Within PBEsol ΔSCF on r2SCAN+rVV10 geometries, a C atom (bonded to 3 H and C; one of 3 alike) of intact adsorbed AlEt3 on hydroxylated m-HfO2(-111) with terminal and bridging OH coverages of 2.3 and 2.3 nm⁻² (coverage 0.76 per nm²) (remark: not checked against measurements; a bond of the surface opens) is found to have a C 1s chemical shift ΔEb against C with 3 H and one C as neighbours in a free triethylaluminium (TEAl) molecule of -1.07 eV.